## OH-terminated α-cristobalite SiO2(101), 4.9 single SiOH/nm², reaction O-WCl4* + H2S → O-WCl3(SH)* + HCl (co-reactant's ligand exchange; following O-H* + WCl5 → O-WCl4* + HCl; the grafted W is bonded to one O and one OH of the surface), slab model with a 1.63 nm² lateral cell
r²SCAN+rVV10 results
ZPE(adsorbed state before reaction) − ZPE(separated reactants): 0.08 eV
zero-point energy correction to the reaction energy from the separated reactants to the separated products: -0.02 eV

## bare surface of amorphous InGaZnO4, reaction SiH(NMe2)3 → SiH(NMe2)2* + NMe2* (dissociative adsorption), simulation box cross-sectional area: 1.16 nm2
r²SCAN+rVV10 results
remark: includes a rearrangement of the surface; one patch of a glass that a learned potential made
change in zero-point energy upon adsorption, before any reaction: 0.04 eV

## clean monoclinic HfO2(-111) surface, etch step *HfF + HF(g) → *HfF-F + H (on 1 O), where F is shared with Hf (HF splitting its H-F bond; once the site has reacted with 1 HF), periodic surface cell, 1.31 nm² in area
r²SCAN+rVV10 results
ZPE correction to E_ads before reaction: 0.06 eV
ZPE(product) − ZPE(separated reactants): 0.12 eV

## clean monoclinic ZrO2(-111), reaction GaMe3 → GaMe2* + Me* (dissociative adsorption), simulation box cross-sectional area: 1.33 nm2
r²SCAN+rVV10 results
change in zero-point energy upon adsorption, before any reaction: 0.02 eV
ΔZPE_rxn (separated reactants → product): -0.01 eV